First-principles data

[DFT-r2SCAN] Rh3In2Sn2 [R-3m]: average partial charge on rhodium by Bader partitioning = -0.78 e, average partial charge on indium by Bader partitioning = 0.53 e, average partial charge on tin by Bader partitioning = 0.64 e
[DFT-r2SCAN] SrNiRhGa2 [I-4m2]: density of states at the Fermi level = 0.32 per eV per atom
[r2SCAN+rVV10] USe2Cl [Cmcm]: average QTAIM atomic volume of U = 18.7 Å^3, average QTAIM atomic volume of Se = 28.5 Å^3, average QTAIM atomic volume of Cl = 25.8 Å^3
[DFT-r2SCAN] Ta3FeN [Cmcm]: Ta 5d orbital occupancy per atom = 3.8, band center ε_5d − EF of occupied Ta states = -2.94 eV, Fe 3d orbital occupancy per atom = 6.8, band center ε_3d − EF of occupied Fe states = -2.38 eV, N 2p orbital occupancy per atom = 4.1, band center ε_2p − EF of occupied N states = -6.55 eV
[r2SCAN+rVV10] C14H19NO [C2]: E_form = -0.1 eV per atom
[r2SCAN+rVV10] C16H12B2Mn2O6 [P21/c]: formation energy relative to the convex hull = 437 meV atom⁻¹, cohesive energy = 5.24 eV per atom, density = 1.78 g/cm^3
[r2SCAN+rVV10] Rb2Li2PaTe4 [C2/m]: Rb 4p orbital occupancy per atom = 6.0, centroid of the occupied Rb 4p PDOS (E_VBM = 0) = -11.80 eV, Pa 6d orbital occupancy per atom = 2.5, Pa 5f orbital occupancy per atom = 1.8, centroid of the occupied Pa 5f PDOS (E_VBM = 0) = -0.69 eV, Te 5s orbital occupancy per atom = 1.7
[DFT-r2SCAN] LiIr [P-6m2]: E_form = -0.3 eV per atom
[DFT-r2SCAN] WPt2Cu [P4/mmm]: colour parameter L* = 80, color coordinate a* = 2, b* (CIELAB color) = -4, CIELAB chroma C* = 4
[DFT-r2SCAN] SrRh6SiSb3 [P-6m2]: DOS at the Fermi level (SOC included) = 0.37 per eV per atom
[r2SCAN+U] NiTeO2 [P1]: V/N = 17 Å³/atom
[DFT-r2SCAN] Sc2SnC [R-3m]: NN Sc–C separation = 2.29 Å, NN Sc–Sn separation = 3.17 Å
[r2SCAN+rVV10] CsBiSnS3 [P2_1/m]: V/N = 32 Å³/atom
[DFT-r2SCAN] LaYTeO6 [P-31c]: electron effective mass mn* (density of states) = 3.7 m₀, CB effective density of states at 300 K = 1.8e+20 cm⁻³, spacing of the two lowest CBs = 0.19 eV, mh* = 4.2 m₀, effective hole mass for density of states calculations = 8.2 m₀, valence-band effective DOS at 300 K = 5.9e+20 cm⁻³
[DFT-r2SCAN] Ti3CoIr2Ga2Al [Amm2]: magnitude of the Co spin magnetic moment with spin-orbit coupling = 0.75 Bohr magnetons
[DFT-r2SCAN] Y2Ni3PdGa4 [P-4m2]: real permittivity ε′ at 633 nm = -5.4, imaginary part of the dielectric function at 633 nm = 14